Compound  Symmetry  System  Method  Remark  E_f [eV/atom]
Zr2MoWN4  P-6m2  3 + 3 superlattice  GGA-PBE  -  -0.8
Fe4CoNiPt2  Pmmm, orthorhombic  periodic 1/1 multilayer  SevenNet-l3i5 (machine-learned potential)  -  -0.2
PdPtGe2  Pmc21, orthorhombic  periodic 1/1 multilayer  GGA-PBE  -  -0.5
Ta2MoWN4  P-6m2, hexagonal  periodic 1/1 multilayer  rSCAN  doubtful: it includes the strain energy of another functional's geometry  -0.8
Al2AsP  Pmmm, orthorhombic  periodic 3/3 multilayer  PET-OMAD-S (machine-learned potential)  -  -0.3
NbSSe  -  two-dimensional crystal  GGA-PBE  doubtful: it includes the strain energy of another functional's geometry  -1.0
PbGeSn2S2Se2  P4/mmm, tetragonal  periodic 2/2 multilayer  PET-OMat-S (machine-learned potential)  -  -0.4
SrBaHfSnO6  P4/mmm  2 + 2 superlattice  DFT-LDA  -  -3.2